First-principles data

We ran optB88-vdW//rev-vdW-DF2 on the reaction HI* + F* → HF* + I* on Ru(0001) precovered with 11.8 F per nm² (1.02 nm² cell) (remark: the same calculation in rev-vdW-DF2 missed its lab check on clean surfaces' barriers; the barrier may be far too high, as the top wasn't joined to the reactant; a lower path, on which other bonds change too, may exist; no saddle, as the path falls straight to the products) and found that its proposed-path barrier height with the reactants adsorbed far apart as the zero of energy is 0.35 eV.